Simulation summary

trigonal CaCdSn [P31m], neutral Cd monovacancy, supercell size: 27 atoms by LDA → average outward displacement of the defect's nearest neighbors -0.046 Å, maximum displacement of a host atom from its unrelaxed position 0.182 Å